Formula & Space group & System & expt. & Functional & Remark & Result \\
\hline
ordered Hf$_{0.5}$Zr$_{0.5}$Nb$_2$MoC$_3$ & Pm & - & - & DFT (r2SCAN) & - & mean bond length between the Nb site and its 3 nearest neighbours 2.188 angstrom \\
In$_3$Au$_2$Sb$_5$ (indium gold antimonide) & C2/m & - & - & DFT (r2SCAN) & - & volume per atom 26 Å³ per atom \\
LaAuSbBi & Pmm2 & -3% uniaxial strain along [001] & - & PET-OMAD-S (machine-learned potential) & - & E$_{strain}$ 3.524 meV per atom; uniaxial tensile stress (negative in compression) -1.431 GPa \\
C$_{10}$H$_6$Al$_2$F$_4$N$_4$ & C2/m & - & - & r2SCAN+D3(BJ) & - & theoretical minimum direct band gap 3.932 eV \\
In$_3$Al$_3$P$_4$As$_2$ & P3m1 & +3% (0001) biaxial strain, out-of-plane dimension fixed & - & DD-r2SCANH & - & theoretical minimum direct band gap 1.658 eV \\
PtCo$_2$GeSi$_2$ & Amm2 & - & - & DFT-PBEsol & - & mass density 8.974 g/cm^3; nearest-neighbor distance averaged over all atoms 2.344 angstrom; length of lattice vector a 2.610 angstrom; cell parameter along the b axis 3.565 angstrom; cell length c 17.57 angstrom; mean bond length between the Pt site and its 14 nearest neighbours 2.945 angstrom \\
1:2 ordered perovskite Ba$_3$MgTa$_2$O$_9$ & - & 9 GPa & - & DFT-PBEsol & doubtful & hole effective mass (harmonic mean over directions) 1.213 m0 \\
Bi2Te3-type In2Te3 & R-3m & - & In2Te3 (F-43m): formation enthalpy -0.397 eV/atom (298 K) & rVV10 & - & formation energy per atom -0.2 eV per atom \\
TiNBr & R-3m & +0.75% biaxial strain in the (0001) plane & - & DFT (LDA) & - & hole effective mass (harmonic mean over directions) 0.838 m0; E$_{strain}$ 1.364 meV per atom; mean in-plane stress (negative in compression) 1.854 GPa \\
Pt2Ni3Pb4 & P3m1 & - & - & DFT-PBEsol & - & compression modulus 118 GPa \\
SrCu$_2$SiS$_4$ & P$\bar{4}$2c & 4.5 GPa & - & hybrid DFT (HSE06) & - & volume change -6.329 % \\
Fe2Co2Pd3 & R3m & +2.4% biaxial strain in the (0001) plane & - & DFT (r2SCAN) & - & volume per atom 14 Å³ per atom \\
La$_2$Ag$_3$Ni intermetallic & Pmm2 & - & - & r2SCAN+rVV10 & - & volume per atom 23 Å³ per atom \\
La$_2$AlLuO$_6$ (lanthanum aluminum lutetium oxide) & Pm & - & - & DFT-PBEsol & - & theoretical bandgap energy 3.3 eV \\
Ba$_2$HfSe$_4$ (barium hafnium selenide) & P2$_1$/m & +3.38% shear deformation between [100] and [010] & - & hybrid DFT (HSE06) & - & theoretical minimum direct band gap 3.006 eV; E$_{strain}$ 0.095 meV per atom; σ$_{shear}$ 0.036 GPa \\
ScPt$_2$Ga intermetallic & P4/mmm & - & - & PBEsol+SOC & doubtful & avg. Fermi velocity v$_F$ 6.269 10⁵ m/s \\
Sc$_2$Y$_2$GaN$_5$ (scandium yttrium gallium nitride) & R$\bar{3}$m & - & - & DFT-PBEsol & doubtful: the gap is so narrow that the bands may be inverted & average electron effective mass 0.25 m0 \\
Cu4As6N12O & I-43m & at 12 GPa & - & PBEsol+DMFT & - & largest persistent d-electron local moment in the paramagnet 0.895 μ_B; highest instantaneous on-site magnetic moment of the d electrons 0.963 μ_B \\
C$_6$Br$_4$O$_6$Ru$_2$ & C2/m & 4 GPa & - & r2SCAN+D3(BJ)-ATM & - & theoretical minimum direct band gap 2.553 eV \\
CaYPd$_2$Sn$_2$ intermetallic & P$\bar{3}$m1 & - & - & PET-MAD-S 1.6 (machine-learned potential) & - & lowest q = 0 optical phonon frequency ν$_{opt}$ (minus sign if imaginary) 12.34 cm^-1 \\
Pt2PdSe6 & P-31m & - & - & rev-vdW-DF2 & - & volume per atom 21 Å³ per atom \\
Ce2FeNiN & P4/mmm & - & - & DFT-PBEsol & - & formation energy per atom -0.6 eV per atom \\
Ta6NiPt & Pm-3 & - & - & DFT (r2SCAN) & - & DOS within ~0.2 eV of E$_F$ 0.955 states/eV per atom \\
ZrNb$_3$O$_6$ (zirconium niobium oxide) & R$\bar{3}$ & - & - & GW (G₀W₀@PBEsol) & - & theoretical minimum direct band gap 2.057 eV \\